Calculated properties

Crystal  System  Theory  Remark  Shortest edge length of the pseudo-cubic unit cell [Å]  Length of the middle pseudocubic axis [Å]  Longest pseudocubic lattice parameter [Å]
Hf0.5Zr0.5O2:Ga (Pca2₁, 6.25% cation-site substitution, 1.56% of O sites vacant for charge balance)  epitaxial constraint: polar phase (001), biaxial strain +2%, orientation of lowest energy for this phase, 1 SQS, Hf15Zr15Ga2O63  DFT (LDA)  not checked against measurements  4.922  5.085  5.289
monoclinic P21/c ZrO2 with 3.12% cation-site Ba doping and 1.56% of O sites vacant for charge compensation  epitaxial constraint: polar phase (001), biaxial strain -3%, orientation of lowest energy for this phase, 1 SQS, Zr31BaO63  DFT (LDA)  not checked against measurements  4.867  5.075  5.367
P42/nmc-phase Hf0.75Zr0.25O2 (tetragonal)  relaxed lattice parameters and positions (zero stress), one Hf24Zr8O64 SQS, no configurational averaging  r2SCAN+rVV10  -  5.055  5.055  5.184
Ce-substituted Pca2₁ HfO2, 6.25% of cation sites  epitaxial constraint: polar phase (111), biaxial strain -1%, orientation of lowest energy for this phase, 1 SQS, Hf30Ce2O64  DFT-PBEsol  not checked against measurements  5.031  5.060  5.220
ZrO2:Y (Pca2₁, 6.25% cation-site substitution, 1.56% of O sites vacant for charge balance)  epitaxial constraint: polar phase (111), biaxial strain -3%, orientation of lowest energy for this phase, 1 SQS, Zr30Y2O63  r2SCAN+rVV10  not checked against measurements  5.040  5.073  5.208
monoclinic (P21/c) Hf0.5Zr0.5O2  clamped to the polar phase's (111) plane at +3% biaxial strain, in its own lowest orientation, one quasi-random Hf16Zr16O64 cell  r2SCAN+rVV10  not checked against measurements  4.977  5.141  5.342
antipolar Pbca phase of ZrO2 with Sc substituted on 6.25% of the cation sites and 1.56% of the O sites vacant for charge compensation  epitaxial constraint: polar phase (111), biaxial strain 0%, orientation of lowest energy for this phase, 1 SQS, Zr30Sc2O63  r2SCAN+rVV10  not checked against measurements  5.036  5.104  5.251
monoclinic P21/c Hf0.5Zr0.5O2 with 9.38% cation-site Ni doping and 4.69% of O sites vacant for charge compensation  relaxed lattice parameters and positions (zero stress), one Zr15Hf14Ni3O61 SQS, no configurational averaging  DFT-r2SCAN  not checked against measurements  5.144  5.168  5.314